Calculated properties

[DFT-r2SCAN] FrCr3S5 in C2/m: electron effective mass m* = 1.60 mₑ
[r²SCAN+U] thallium vanadium oxide TlV₄O₈ in Cm: electron effective mass m* = 5.30 mₑ
[r²SCAN+rVV10] barium actinium silver sulfide BaAcAgS₃ in Cmcm: electron effective mass m* = 0.71 mₑ
[r²SCAN+rVV10] silver bromide AgBr₇ in P-1: electron effective mass m* = 0.56 mₑ
[r²SCAN+rVV10] Rb2BiHBr6 in Cm: electron effective mass m* = 0.94 mₑ
[DFT-r2SCAN] LaYCu2O2Se2 in P4mm: electron effective mass m* = 0.34 mₑ
[r²SCAN+U] KV(SO4)2 in C2/m: electron effective mass m* = 13.00 mₑ
[r²SCAN+rVV10] lithium tin chloride Li₂SnCl₆ in P-31m: electron effective mass m* = 0.89 mₑ
[DFT-r2SCAN] silver chromium fluoride Ag₂CrF₈ in P-1: electron effective mass m* = 1.10 mₑ
[r²SCAN+rVV10] Ca2(O2)Br3 in C2/m: electron effective mass m* = 19.00 mₑ
[DFT-r2SCAN] Ca₄AsS₂Cl in I4/mmm: electron effective mass m* = 0.43 mₑ
[r²SCAN+rVV10] NH₄H₂PO₃ in P2₁/c: electron effective mass m* = 2.50 mₑ
[DFT-r2SCAN] LiMgN in Pnma: electron effective mass m* = 0.39 mₑ
[r²SCAN+rVV10] C₁₄H₈Cl₂N₂O₄ in P-1: electron effective mass m* = 33.00 mₑ
[r²SCAN+rVV10] sodium thulium chloride Na₃TmCl₆ in R-3: electron effective mass m* = 4.90 mₑ
[DFT-r2SCAN] TiNiIrAl intermetallic in F-43m: electron effective mass m* = 1.10 mₑ
[r²SCAN+U+rVV10] VRb₂I₂Cl₄ in I4/mmm: electron effective mass m* = 2.70 mₑ
[r²SCAN+rVV10] NaRb₅O₂Se in P4/mmm: electron effective mass m* = 0.48 mₑ
[DFT-r2SCAN] bismuth gallium aluminum sulfide BiGa₂AlS₆ in C2/c: electron effective mass m* = 0.50 mₑ
[r²SCAN+rVV10] ordered Cs₀.₇₅Rb₀.₂₅H in I4/mmm: electron effective mass m* = 0.52 mₑ
[DFT-r2SCAN] K2AgIn3F12 in R-3m: electron effective mass m* = 0.61 mₑ
[r²SCAN+rVV10] rubidium cerium actinium sulfide Rb₃CeAc₂S₆ in C2/m: electron effective mass m* = 11.00 mₑ
[r²SCAN+rVV10] Cu₂KTeCl₈ in P-1: electron effective mass m* = 6.70 mₑ
[r²SCAN+rVV10] Ba₂SiTe₂S₂ in P2₁/m: electron effective mass m* = 0.58 mₑ